Simulation summary

Al$_4$P$_3$As (R3m, #160), lattice parameters set to Ga$_4$P$_3$As values by GGA-PBEsol → static permittivity 10.7
UBa$_2$Na$_2$O$_2$S$_4$ (P-1, #2), +4.5% isotropic strain within the (001) plane by GGA-PBEsol → static permittivity 12.9
LuSF (R-3m, #166) by r²SCAN → static permittivity 13.5
ZnCN$_2$ (I-42d, #122) by GGA-PBEsol → static permittivity 6.8
GaAlZnSe$_2$Te$_2$ (C2, #5) by GGA-PBEsol → static permittivity 11.4
Y$_2$O$_2$Te (I4/mmm, #139), -1% isotropic strain within the (110) plane by GGA-PBEsol → static permittivity 21.1
Zn$_2$SiO$_4$ phase II, uniaxially strained by -3% along [001], zero transverse strain by GGA-PBEsol → static permittivity 9.9 [measured: unstrained Zn2SiO4 (willemite, R-3): static permittivity 6.6 (ceramic, millimetre-wave frequency)]
4H-SiC, initial space group P63mc by GGA-PBEsol → static permittivity 10.6 [measured: static permittivity 9.7 (4H, 300 K)]
Cs$_3$ClBr$_2$ (P-3m1, #164) by GGA-PBEsol → static permittivity 5.9
InSc$_3$N$_4$ (Pm-3m, #221), +2% biaxial strain in (001), no Poisson relaxation by GGA-PBEsol (remark: doubtful) → static permittivity 93.8
SnCdBeO$_4$ (I-4, #82) by GGA-PBEsol → static permittivity 9.1
AlNaS$_2$ (R3m, #160) by GGA-PBEsol → static permittivity 10.3
Na2ThSb2 (P-3m1) by GGA-PBEsol (remark: doubtful) → static permittivity 23.5
Rb$_2$Sb$_2$OSe$_3$ (P1, #1) by GGA-PBEsol → static permittivity 16.5
alpha-Li$_3$Sb, +3.6% biaxial strain in (0001), no Poisson relaxation by GGA-PBEsol → static permittivity 13.7
ScAsS$_4$ (I-4, #82) by GGA-PBEsol (remark: doubtful) → static permittivity 14.2
ZrHfO$_2$Se$_2$ (Pmm2, #25), at p = 5 GPa by GGA-PBEsol (remark: doubtful) → static permittivity 45.5
BaSiN$_2$ (I-42d, #122) by GGA-PBEsol → static permittivity 24.3
Al$_5$InAs$_3$P$_3$ (P3m1, #156) by GGA-PBEsol (remark: doubtful) → static permittivity 11.8
Al$_4$In$_2$As$_5$P (P3m1, #156) by GGA-PBEsol (remark: doubtful) → static permittivity 12.8
AlGaN2 (P3m1), +2.4% uniaxial strain along [0001], other dimensions held by GGA-PBEsol → static permittivity 9.7
AlGaAs$_2$ (P-4m2, #115), shear strain of +5.4% between the [100] and [001] directions by r²SCAN → static permittivity 11.8
Li$_3$SbSSe$_3$ (R3m, #160) by GGA-PBEsol → static permittivity 4.9
AgSrBaSb (F-43m, #216) by GGA-PBEsol (remark: doubtful) → static permittivity 58.3